First-principles data

formula; case; method; remark; result
vacant N site near the interface of Si3N4 on both polar faces of Al0.25Ga0.75N; 3.9 Å into the Al0.25Ga0.75N from interface 1, the metal face, (0001), of Al0.25Ga0.75N against Si3N4, total charge +2, reaction: H in the N vacancy → the vacancy + H on a nearby anion; DFT-r2SCAN; "one path at one site in one model; not checked against measurements"; forward barrier 2.20 eV
TiO2:Sc (rutile, 2 Sc_Ti + 1 V_O in 8 f.u.); lowest arrangement found, (101) film clamped to the lattice of SnO2, space group P1, the ideal rutile cell's axes, single domain at 0 K and fixed strain; r2SCAN+rVV10 with PBEsol's Born charges and ε∞; "this method missed its lab check; undoped rutile TiO2 comes out much too soft"; "permittivity between fields of ±1 MV/cm (normal to the film) 39.2; polarization induced by 1 MV/cm (normal to the film, in the stiffer sense) 3.38 μC/cm²; energy density stored at 1 MV/cm (normal to the film, in the stiffer sense) 1.68 J/cm³"
symmetric tilt grain boundary in hcp Ru with tilt axis [1-100] and grain boundary plane (11-22); -; PBEsol + Landauer transport; the same calculation in r2SCAN missed its lab check; "specific resistance 0.393 fΩ m²; mean electron reflection probability 39.6 %; Landauer conductance per area 1.009 ×10¹⁵ S/m²"
CH3-capped (101) facet of SiO2 in the α-cristobalite phase with 4.9 Si–CH3 bonds per nm²; "C atom (in C5H8O2; bonded to O and 2 C, and to C of the surface) of reacted acetylacetone (enol) (turned into C6H11O2 (with CH3 from the slab, on Si)), coverage 0.61 per nm²"; PBEsol ΔSCF on r2SCAN+rVV10 geometries; "its lab check passed, but had no case like this; other products may be lower"; core-level C 1s binding energy (from the vacuum level of the adsorbate-free surface, calibrated to one measured line) 291.66 eV
loss of one H atom from adsorbed AlH(CH3)Cl to the Al/Sc-terminated Al3Sc(111) surface, leaving Al(CH3)Cl* and H*; -; RPBE//rev-vdW-DF2; this method puts whole depositions too far uphill; reaction energy (each species adsorbed separately) -0.40 eV
Mo-doped SnO2 (P42/mnm, 3.12% of Sn sites substituted, 8.6×10²⁰ cm⁻³); periodic array of neutral dopants, at the undoped r2SCAN lattice, no spin-orbit coupling; TASK on r2SCAN geometries; not checked against measurements; "mean energy of the second-lowest minority-spin Mo d level in the conduction band (above the valence band edge) 5.09 eV; bottom of the second-lowest minority-spin Mo d level in the conduction band (above the valence band edge) 5.01 eV; top of the second-lowest minority-spin Mo d level in the conduction band (above the valence band edge) 5.31 eV; filling of the second-lowest minority-spin Mo d level in the conduction band 0.0 %; share on Mo of the second-lowest minority-spin Mo d level in the conduction band 65 %"
bare CoSi2(111), ending in a Si-Co-Si trilayer; "Cl atom (in Cl2W; bonded to W, and to Si of the surface) of reacted WCl5 (split into Cl2W (on Co and Si), 2 × Cl (on Si) and Cl (on Co and Si)), coverage 0.91 per nm²"; PBEsol ΔSCF on r2SCAN+rVV10 geometries; "its lab check passed, but had no case like this; other products may be lower"; core-level Cl 2p3/2 binding energy (from the Fermi level, calibrated to one measured line) 198.68 eV
gaseous CuC9H20N3 in the saturated vapor over solid Cu2(iPr-guan)2; molecular crystal, space group C2221, 2 formula units per primitive cell; rev-vdW-DF2; "this method missed its lab check on differences between like compounds; melting and decomposition are ignored; this method overstates metal-organics' vapor pressures, on average over tenfold; this functional's sublimation energies depend on the pseudopotentials"; mole fraction (at the temperature where the vapor pressure is 1 Torr) 4e-20